## TiRu6Al5 (Cmmm), (010) surface, 12.7 Å film
HISS results
DOS within ~0.2 eV of E<sub>F</sub>: 0.404 states/eV per atom

## BaMg<sub>2</sub>Ge<sub>2</sub> (I4/mmm)
OFR2 results
DOS within ~0.2 eV of E<sub>F</sub>: 0.278 states/eV per atom